According to r2SCAN-D4//ωB97X-D3(BJ), the gas-phase dissociative electron attachment e⁻ + MoO2F2 → MoOF2 + O⁻ (remark: not checked against measurements) has a reaction threshold energy from thermochemistry at 0 K of 5.19 eV.

At the ωB97M-V//ωB97X-D3(BJ) level, the dissociative attachment process e + WF₃Cl₂ → F + WF₂Cl₂⁻ in the gas phase (remark: not checked against measurements) shows a reaction threshold energy from thermochemistry at 0 K of 2.14 eV.

At the r2SCAN-D4//ωB97X-D3(BJ) level, the gas-phase dissociative electron attachment e⁻ + AlCl2(dmp) → AlCl(dmp) + Cl⁻ (dmp: 3-dimethylaminopropyl) (remark: not checked against measurements) shows a reaction threshold energy from thermochemistry at 0 K of 1.75 eV.

According to B2GP-PLYP-D3(BJ)//ωB97X-D3(BJ), the formation of the TiCl(NH₃)⁺/Cl⁻ ion pair in electron collisions with free TiCl₂(NH₃) molecules (remark: not checked against measurements) has a reaction threshold energy from thermochemistry at 0 K of 7.49 eV.

At the r2SCAN-D4//ωB97X-D3(BJ) level, the gas-phase dissociative electron attachment e⁻ + InMe2(O2CH) → InMe(O2CH)⁻ + CH3 (remark: not checked against measurements) shows a reaction threshold energy from thermochemistry at 0 K of 0.70 eV.

According to CCSD(T)//ωB97X-D3(BJ), the gas-phase dissociative ionization e⁻ + Se(OMe)2 → Se(OMe) + OCH3⁺ (rearranged) + 2 e⁻ (remark: not checked against measurements) has a reaction threshold energy from thermochemistry at 0 K of 9.65 eV.

At the r2SCAN-D4//ωB97X-D3(BJ) level, the gas-phase ion-pair formation e⁻ + ZnEt(NH2) → Zn(NH2)⁻ + C2H5⁺ + e⁻ (remark: not checked against measurements) shows a reaction threshold energy from thermochemistry at 0 K of 9.90 eV.

At the r2SCAN-D4//ωB97X-D3(BJ) level, electron ionization of gaseous SbCl₃(OH₂) with neutral loss of SbCl₃ to leave H₂O⁺ and 2 free electrons (remark: not checked against measurements) shows a reaction threshold energy from thermochemistry at 0 K of 12.68 eV.

According to ωB97M-V//ωB97X-D3(BJ), the gas-phase dissociative ionization e⁻ + BMe2Et → BMe2 + C2H5⁺ + 2 e⁻ (remark: not checked against measurements) has a reaction threshold energy from thermochemistry at 0 K of 12.31 eV.

According to PBE0-D3(BJ)//ωB97X-D3(BJ), the gas-phase dissociative electron attachment e⁻ + MnCp2 → MnCp⁻ + Cp (remark: not checked against measurements; a ground state's spin is unsure) has a reaction threshold energy from thermochemistry at 0 K of 1.98 eV.

At the r2SCAN-D4//ωB97X-D3(BJ) level, the gas-phase ion-pair formation e⁻ + Ru(CNMe) → Ru⁺ + CNMe⁻ (as loosely held pieces) + e⁻ (CNMe: methyl isocyanide) (remark: not checked against measurements; an atom's spin-orbit lowering may be too small) shows a reaction threshold energy from thermochemistry at 0 K of 9.79 eV.

At the PBE0-D3(BJ)//ωB97X-D3(BJ) level, the gas-phase dissociative ionization e⁻ + GaCl3(PMe3) → GaCl2(PMe3)⁺ + Cl + 2 e⁻ (remark: not checked against measurements) shows a reaction threshold energy from thermochemistry at 0 K of 10.39 eV.